Task: estimate the r2SCAN+rVV10 result for the reaction ZrCp(NMe2)3 → Zr(C5H5)(NMe2)2* + NMe2* (dissociative adsorption) on bare α-quartz SiO2(0001), closed by siloxane bridges (1.44 nm² cell) (remark: another bond may react more easily; may be largely strain).
Answer: length of the new Zr-O bond in the product 2.05 Å and length of the new N-Si bond in the product 1.71 Å